We ran HISS on BaLaTe2 in P4/mmm and found that its electronic density of states near the Fermi level (within about 0.4 eV) is 0.375 states/eV per atom. When the Sb_Si defect (site 7 of 11) in monoclinic Si11C3 in Cm (1 in 33) is calculated with HSE, the electronic density of states near the Fermi level (within about 0.4 eV) is 0.103 states/eV per atom. When a neutral B interstitial in Nb3SiN in Cmcm (30-atom cell) is calculated with rMS-RPBEl, the electronic density of states near the Fermi level (within about 0.4 eV) is 0.458 states/eV per atom. We ran rVV10 on the S_Pt (q = 0) defect (next to 3 S, 1 Se and 2 Te) in monoclinic Pt2S2SeTe in Cm (36-atom cell) and found that its electronic density of states near the Fermi level (within about 0.4 eV) is 0.279 states/eV per atom. When the Vac_Hf (q = 0) defect in rhombohedral Sn4Ti6Hf in R-3m (44-atom cell) is calculated with r2SCAN+SOC, the electronic density of states near the Fermi level (within about 0.4 eV) is 1.020 states/eV per atom. When the Fe_Si (q = 0) defect (site 2 of 4) in orthorhombic FeRuLa2Si4 in Amm2 (32-atom cell) is calculated with HSE, the electronic density of states near the Fermi level (within about 0.4 eV) is 0.325 states/eV per atom, the spin polarisation in the vicinity of the Fermi level is 20.03 %, the M_tot per cell is 11.34 μB and the largest atomic spin magnetic moment is 3.031 μB. We ran TPSS on the Vac_Ag (q = 0) defect (9-fold site) in hexagonal Ag4YMg6 in P-6m2 (33-atom cell) and found that its electronic density of states near the Fermi level (within about 0.4 eV) is 0.440 states/eV per atom. When rhombohedral GaMn in R-3m is calculated with HSE, the electronic density of states near the Fermi level (within about 0.4 eV) is 0.402 states/eV per atom, the spin polarisation in the vicinity of the Fermi level is -54.64 % and the largest atomic spin magnetic moment is 3.765 μB. We ran r²SCAN on the Ga_Sn defect in tetragonal SnMg2SrSi in I4mm (1 in 5) and found that its electronic density of states near the Fermi level (within about 0.4 eV) is 0.294 states/eV per atom. When Hg substituting for Ga in LaRh3Ga2 in P6/mmm (8.33% Hg) is calculated with SG4, the electronic density of states near the Fermi level (within about 0.4 eV) is 0.535 states/eV per atom. We ran r2SCAN-L on a neutral V-on-W antisite in Zr2V3W in R-3m (24-atom cell) and found that its electronic density of states near the Fermi level (within about 0.4 eV) is 1.606 states/eV per atom. We ran optB86b-vdW on orthorhombic InSc3O2 in Pmmn and found that its electronic density of states near the Fermi level (within about 0.4 eV) is 0.386 states/eV per atom. We ran GGA-PBEsol on a neutral Co-on-Cu antisite (next to 4 Co, 4 Cu and 4 Pt) in Co3Pt2Cu3 in Pmmm (32-atom cell) and found that its electronic density of states near the Fermi level (within about 0.4 eV) is 1.147 states/eV per atom, its spin polarisation in the vicinity of the Fermi level is -68.70 %, its M_tot per cell is 26.48 μB and its largest atomic spin magnetic moment is 1.866 μB. When the Ge_Sn defect in hexagonal BiSn2Cu3 in P63/mmc (1 in 12) is calculated with r²SCAN, the electronic density of states near the Fermi level (within about 0.4 eV) is 0.384 states/eV per atom. When monoclinic Ir4PdTi11 in C2 (middle pair) is calculated with r²SCAN, the electronic density of states near the Fermi level (within about 0.4 eV) is 1.048 states/eV per atom and the pair interaction energy (negative = attractive) is 0.116 eV. We ran HISS on tetragonal Mo7Ti in P4/mmm and found that its electronic density of states near the Fermi level (within about 0.4 eV) is 0.398 states/eV per atom. We ran mBEEF on the Sn_Al defect (site 2 of 3) in tetragonal Al4GaAu3La2 in P-4m2 (12.5% Sn) and found that its electronic density of states near the Fermi level (within about 0.4 eV) is 0.408 states/eV per atom. We ran r2SCAN+SOC on the B_i (q = 0) defect in triclinic ZnCu11Y in P-1 (26-atom cell) and found that its electronic density of states near the Fermi level (within about 0.4 eV) is 0.391 states/eV per atom. We ran r²SCAN on the Sb_Ge defect (4-fold site) in orthorhombic GeS in Amm2 (1 in 12) and found that its electronic density of states near the Fermi level (within about 0.4 eV) is 0.145 states/eV per atom. We ran r2SCAN+rVV10 on the Al_Ni defect in orthorhombic NiSi in Pmmn (1 in 16) and found that its electronic density of states near the Fermi level (within about 0.4 eV) is 0.332 states/eV per atom. When NbTi2Se6 in C2/m is calculated with r2SCAN+rVV10, the electronic density of states near the Fermi level (within about 0.4 eV) is 0.437 states/eV per atom. We ran r²SCAN on trigonal Al2Mo3NbC2 in P3m1 and found that its electronic density of states near the Fermi level (within about 0.4 eV) is 0.481 states/eV per atom. When the Li_Ge defect in hexagonal Ti5Ge3 in P63/mcm (8.33% Li) is calculated with HSE, the electronic density of states near the Fermi level (within about 0.4 eV) is 0.443 states/eV per atom. When rhombohedral Zr5Sc3N8 in R-3m is calculated with OFR2, the electronic density of states near the Fermi level (within about 0.4 eV) is 0.275 states/eV per atom. When Sc substituting for Hf in Hf3Zr3CoSb2 in P-62m (11.1% Sc) is calculated with WC, the electronic density of states near the Fermi level (within about 0.4 eV) is 0.881 states/eV per atom. We ran r²SCAN on a neutral Co vacancy in TaCo4Ag in F-43m (24-atom cell) and found that its electronic density of states near the Fermi level (within about 0.4 eV) is 0.840 states/eV per atom, its spin polarisation in the vicinity of the Fermi level is -48.23 %, its M_tot per cell is 21.6 μB and its largest atomic spin magnetic moment is 1.766 μB. We ran LDA on the Cu_Mg (q = 0) defect in tetragonal CuPt5Mg2 in I4/mmm (32-atom cell) and found that its electronic density of states near the Fermi level (within about 0.4 eV) is 0.630 states/eV per atom. When the Vac_Ti (q = 0) defect in tetragonal WTi2Si2 in P4/mbm (30-atom cell) is calculated with HISS, the electronic density of states near the Fermi level (within about 0.4 eV) is 0.327 states/eV per atom. When orthorhombic LiNa3Po4Se4S4 in C222 is calculated with GGA-PBEsol, the electronic density of states near the Fermi level (within about 0.4 eV) is 0.234 states/eV per atom and the E_mix (ref. NaPoSeS and LiPoSeS, both I-4m2) is 2.727 meV/atom. When rhombohedral Al2Zr2Si2C5 in R-3m is calculated with optB88-vdW, the electronic density of states near the Fermi level (within about 0.4 eV) is 0.135 states/eV per atom. We ran GGA-PBEsol on CoPt9Cu2 in P4/mmm and found that its electronic density of states near the Fermi level (within about 0.4 eV) is 1.019 states/eV per atom, its spin polarisation in the vicinity of the Fermi level is -20.05 % and its largest atomic spin magnetic moment is 1.981 μB. We ran r2SCAN+SOC on the Pt_Pd defect in rhombohedral Pd3Te8 in R-3 (1 in 9) and found that its electronic density of states near the Fermi level (within about 0.4 eV) is 0.507 states/eV per atom.